Computed values

| formula | space group | system | functional | remark | result |
|---|---|---|---|---|---|
| tetragonal Pd40 Sc7 Sn8 V1 | I4/mmm, no. 139 | - | r2SCAN meta-GGA | - | site magnetic moment (max.) 1.60 μB; saturation magnetisation μ_0M_s 0.00 T; abs(P(EF)) 0.00 %; magnetic energy difference ΔE = E_other − EFM (lowest-energy other order) -14.1 meV per magnetic atom |
| C15 NdIr2 | - | slab: large | RPBE | - | RPBE adsorption energy of N relative to that of O 0.45 eV |
| tetragonal O4 Tl3 V1 | I-42m, no. 121 | - | r2SCAN meta-GGA | - | volumetric mass density 7.21 g/cm^3; E_hull (compound itself excluded from the hull) 90 meV atom⁻¹; atomisation energy per atom 4.37 eV atom⁻¹ |
| orthorhombic Cd1 F1 H1 O1 | P212121, no. 19 | (010) face, against: Si | band alignment (HSE06, as a correction to r2SCAN+rVV10) | edges about 1.0 eV higher on a face of like energy | HSE06 conduction band offset at the most stable surface relative to Si 0.00 eV; HSE06 hole injection barrier from silicon at the most stable surface 2.68 eV; minimum band offset relative to silicon (HSE06) 0.00 eV |
| α-GeS | - | - | DD-r2SCANH with spin-orbit coupling | - | lowest direct band-to-band transition energy minus band gap in DD-r2SCANH 0.00 eV |
| monoclinic C39 Si41 | Cm, no. 8 | - | r2SCAN meta-GGA | - | formation energy from the elements -0.24 eV atom⁻¹ |
| Lu15CuTi16O56 | C2/m | - | r2SCAN meta-GGA | - | formation energy from the elements -3.48 eV atom⁻¹ |
| tetragonal Al8 Fe1 Tc3 | P4/mmm, no. 123 | - | r2SCAN meta-GGA | - | formation energy from the elements -0.39 eV atom⁻¹ |